PET-MAD-S 1.6 (machine-learned potential) gives tetragonal BeZnSi₂Bi₄ (space group I-4) an isotropic shear modulus μ (Hill approximation) of 25.72 GPa, a VRH-averaged elastic modulus E of 65.08 GPa, an elastic tensor component C11 of 68.81 GPa, an elastic tensor component C12 of 34.60 GPa, an elastic tensor component C13 of 34.43 GPa and an elastic tensor component C33 of 71.09 GPa.